Simulation summary

Compound  Space group  Method  Result
La3Ni2As2N3  I4/mmm, #139  r2SCAN  states at the Fermi level per eV per atom of its element (La 5d) 0.36; states at the Fermi level per eV per atom of its element (La 4f) 0.067; states at the Fermi level per eV per atom of its element (Ni 3d) 0.67; states at the Fermi level per eV per atom of its element (As 4s) 0.032; states at the Fermi level per eV per atom of its element (As 4p) 0.26; states at the Fermi level per eV per atom of its element (N 2p) 0.072
LaMgSb2  P4/nmm, #129  r2SCAN+rVV10  mean Bader charge (La) 1.43 e; mean Bader charge (Mg) 1.52 e; mean Bader charge (Sb) -1.47 e
AgNbMoO6  P-31c, #163  r2SCAN  nearest neighbours (Mo–O) 1.92 Å; nearest neighbours (Nb–O) 1.99 Å; nearest neighbours (Ag–O) 2.42 Å
ScZnAl  P6_3/mmc, #194  r2SCAN  states at the Fermi level 0.56 per eV per atom